Calculated properties

Task: estimate the rev-vdW-DF2 result for SnPTe<sub>3</sub> in C2/m, #12 (remark: doubtful).
Answer: density of states within about 0.2 eV of the Fermi level 0.174 states/eV per atom

Task: estimate the r²SCAN result for Hf<sub>4</sub>W in P-3m1, #164 (at 0.5 GPa).
Answer: density of states within about 0.2 eV of the Fermi level 0.785 states/eV per atom

Task: estimate the LDA result for LaB<sub>6</sub> (lanthanum hexaboride) in Pm-3m, #221 (at 5 GPa).
Answer: density of states within about 0.2 eV of the Fermi level 0.125 states/eV per atom

Q: What does PW91 give for A15 Nb3Si in Pm-3n (at 6 GPa)?
A: The density of states within about 0.2 eV of the Fermi level is 1.284 states/eV per atom.

Q: What does PBE+D3(BJ) give for ordered HfS<sub>1.5</sub>Se<sub>0.5</sub> in P3m1, #156 (remark: doubtful)?
A: The density of states within about 0.2 eV of the Fermi level is 0.117 states/eV per atom.

Q: What does PBE+D3(BJ) give for TiSSe in R3m, #160 (remark: doubtful)?
A: The density of states within about 0.2 eV of the Fermi level is 0.256 states/eV per atom.

Task: estimate the r²SCAN result for B2 cobalt aluminide in Pm-3m, #221 (at 12 GPa).
Answer: density of states within about 0.2 eV of the Fermi level 0.310 states/eV per atom and mean Fermi velocity 3.149 10⁵ m/s

Q: What does GGA-PBEsol give for L21 MnFe<sub>2</sub>Si (+1% uniaxial strain along [111])?
A: The density of states within about 0.2 eV of the Fermi level is 0.997 states/eV per atom, the mean Fermi velocity is 1.335 10⁵ m/s, the spin polarisation near the Fermi level is 98.01 %, the largest spin moment on one atom is 2.412 μB, the energy relative to the unstrained cell is 1.441 meV/atom and the uniaxial stress, positive in tension is 4.343 GPa.

Task: estimate the r²SCAN result for Pd<sub>3</sub>Pt<sub>2</sub>NiGe<sub>3</sub> in Pm, #6.
Answer: density of states within about 0.2 eV of the Fermi level 0.229 states/eV per atom

Q: What does GGA-PBEsol give for a nanosheet of LuTe<sub>3</sub> (lutetium tritelluride)?
A: The density of states within about 0.2 eV of the Fermi level is 0.327 states/eV per atom.

Q: What does LDA give for ordered Sn<sub>0.5</sub>Ge<sub>0.5</sub>Se<sub>2</sub> in P-3m1, #164 (-2.4% uniaxial strain along [0001])?
A: The density of states within about 0.2 eV of the Fermi level is 0.201 states/eV per atom, the energy relative to the unstrained cell is 0.948 meV/atom and the uniaxial stress, positive in tension is -0.558 GPa.

Q: What does GGA-PBEsol give for RuCo<sub>2</sub>NiSi<sub>4</sub> in R-3m, #166 (-1.2% uniaxial strain along [11-20])?
A: The density of states within about 0.2 eV of the Fermi level is 0.387 states/eV per atom.

Q: What does GGA-PBEsol give for RuPd<sub>2</sub>Ni<sub>3</sub>Si<sub>3</sub> in Amm2, #38?
A: The density of states within about 0.2 eV of the Fermi level is 0.470 states/eV per atom.

Q: What does optB88-vdW give for Co<sub>3</sub>Ni<sub>4</sub>Ag in P2/m, #10 (on the lattice of Co3Ni4Cu)?
A: The density of states within about 0.2 eV of the Fermi level is 1.231 states/eV per atom, the spin polarisation near the Fermi level is -73.85 % and the largest spin moment on one atom is 1.627 μB.

Q: What does GGA-PBEsol give for TiCoCuAl in P4mm, #99?
A: The density of states within about 0.2 eV of the Fermi level is 0.716 states/eV per atom, the mean Fermi velocity is 2.957 10⁵ m/s, the Drude plasma energy (mean over directions) is 4.198 eV, the Drude plasma energy (in the basal plane) is 4.428 eV, the Drude plasma energy (along c) is 3.694 eV and the resistivity times mean free path, ρλ (mean over directions) is 10.94 10⁻¹⁶ Ω m².

Q: What does GGA-PBEsol give for K<sub>2</sub>Au<sub>3</sub> in Immm, #71 (+2.4% biaxial strain in the (001) plane)?
A: The density of states within about 0.2 eV of the Fermi level is 0.208 states/eV per atom and the mean in-plane stress, positive in tension is 2.978 GPa.

Task: estimate the GGA-PBEsol result for Ta<sub>4</sub>CN<sub>3</sub> in R-3m, #166 (at 2.5 GPa).
Answer: density of states within about 0.2 eV of the Fermi level 0.358 states/eV per atom

Q: What does rev-vdW-DF2 give for SnCd<sub>4</sub>S<sub>4</sub>Se in R3m, #160 (on the lattice of SnGe4S4Se)?
A: The density of states within about 0.2 eV of the Fermi level is 0.105 states/eV per atom.

Task: estimate the GGA-PBEsol result for ZrMoN2 in P-3m1 (-4.5% biaxial strain in the (0001) plane).
Answer: density of states within about 0.2 eV of the Fermi level 0.270 states/eV per atom

Q: What does GGA-PBEsol give for MnFePt<sub>6</sub> in P4/mmm, #123 (+0.5% uniaxial strain along [110])?
A: The density of states within about 0.2 eV of the Fermi level is 0.824 states/eV per atom, the spin polarisation near the Fermi level is -6.27 %, the largest spin moment on one atom is 3.719 μB, the energy relative to the unstrained cell is 0.305 meV/atom and the uniaxial stress, positive in tension is 1.438 GPa.

Task: estimate the GGA-PBEsol result for D022 vanadium trialuminide (+3.6% biaxial strain in the (001) plane, other dimensions held).
Answer: density of states within about 0.2 eV of the Fermi level 0.278 states/eV per atom, mean Fermi velocity 1.874 10⁵ m/s, energy relative to the unstrained cell 35.35 meV/atom and mean in-plane stress, positive in tension 10.07 GPa

Q: What does GGA-PBEsol give for Ti<sub>6</sub>IrAu in Pm-3, #200 (-1.5% uniaxial strain along [001])?
A: The density of states within about 0.2 eV of the Fermi level is 1.212 states/eV per atom, the energy relative to the unstrained cell is 2.335 meV/atom and the uniaxial stress, positive in tension is -2.768 GPa.

Q: What does PBEsol+D3(BJ) give for BaCuO<sub>2</sub> (barium cuprate) in Cmcm, #63?
A: The density of states within about 0.2 eV of the Fermi level is 0.181 states/eV per atom.

Q: What does GGA-PBE give for SnGe<sub>2</sub>C<sub>2</sub> in R3m, #160?
A: The density of states within about 0.2 eV of the Fermi level is 0.293 states/eV per atom.